Computed values

Crystal  System  Theory  Remark  Energy change on adsorption of the intact molecule (negative if bound) [eV]
methyl-terminated amorphous SiO2 with residual OH (2.8 Si-CH3 and 1.4 OH per nm²), a model of SiOCH  bis(2,4-dimethylpentadienyl)ruthenium adsorbed on a full inhibitor layer of acetic acid (bound by AcOH + OH* → C2H3O2* + H2O; 0.7 per nm²), 1.45 nm² of surface per supercell  r2SCAN+rVV10  not checked against measurements; one patch of a glass that a learned potential made; the slab may have a lower form  -0.62
clean (100) surface of TiN  MoCl5 adsorbed on a full inhibitor layer of acetylacetone (enol) (bound by Hacac → C5H7O2* + ½ H2; 3.4 per nm²), less one molecule per cell,, 1.78 nm² of surface per supercell  r2SCAN+rVV10  not checked against measurements  -3.80
clean Ru(0001)  (cyclopentadienyl)tris(dimethylamido)hafnium adsorbed on a full inhibitor layer of butanoic acid (bound by nPrCOOH → C4H7O2* + ½ H2; 6.3 per nm²), 1.57 nm² of surface per supercell  rev-vdW-DF2//r2SCAN+rVV10  not checked against measurements  -0.53
OH-terminated amorphous Al2O3 (7.2 OH nm⁻²)  pyrrole adsorbed, 1.11 nm² of surface per supercell  HSE06-D3(BJ)//r2SCAN+rVV10  not checked against measurements; includes a surface proton's move; one patch of a glass that a learned potential made; the slab has a lower form  -1.08
bare W(110)  bis(cyclopentadienyl)dihydridomolybdenum adsorbed on a full inhibitor layer of acetic acid (bound by AcOH → C2H3O2* + ½ H2; 7.4 per nm²), less one molecule per cell,, 1.48 nm² cell  rev-vdW-DF2//r2SCAN+rVV10  not checked against measurements  -0.37
a-Si3N4 with an areal density of 4.3 per nm² for NH2 and 4.3 per nm² for NH  bis(ethylcyclopentadienyl)ruthenium adsorbed on a full inhibitor layer of dichlorodimethylsilane (bound by SiMe2Cl2 + H* → SiC2H6Cl* + HCl; 2.6 per nm²), less one molecule per cell,, 1.16 nm² of surface per supercell  r2SCAN+rVV10  not checked against measurements; one patch of a glass that a learned potential made; the slab has a lower form  -0.93
clean Mo(110)  (benzene)(1,3-cyclohexadiene)ruthenium adsorbed, 1.12 nm² of surface per supercell  rev-vdW-DF2//r2SCAN+rVV10  this method missed its lab check on desorption; crowded by its periodic images; the adsorbed molecule has a nearly broken bond  -4.70
amorphous HfO2 with 6.7 OH per nm²  HfCl4 adsorbed on a full inhibitor layer of benzenethiol (bound by PhSH + OH* → C6H5S* + H2O; 4.2 per nm²), less one molecule per cell,, 1.19 nm² cell  rev-vdW-DF2//r2SCAN+rVV10  not checked against measurements; one patch of a glass that a learned potential made  -0.99
clean Cu(111)  pivalic acid adsorbed, 0.88 nm² of surface per supercell  r2SCAN+rVV10  -  -0.83
hydroxylated monoclinic ZrO2(-111) facet bearing 4.5 bridging OH groups per square nanometer  tricarbonyl(trimethylenemethane)ruthenium adsorbed on a full inhibitor layer of butylphosphonic acid (bound by BuPO3H2 + OH* → PC4H10O3* + H2O; 4.5 per nm²), 1.33 nm² of surface per supercell  HSE06-D3(BJ)//r2SCAN+rVV10  not checked against measurements; the reference layer relaxed to a lower form  -0.59
OH-terminated amorphous Ta2O5 (4.7 OH nm⁻²)  HfCl4 adsorbed on a full inhibitor layer of acetic acid (bound by AcOH + OH* → C2H3O2* + H2O; 3.9 per nm²), less one molecule per cell,, 1.27 nm² of surface per supercell  HSE06-D3(BJ)//r2SCAN+rVV10  not checked against measurements; one patch of a glass that a learned potential made; the slab has a lower form  -2.15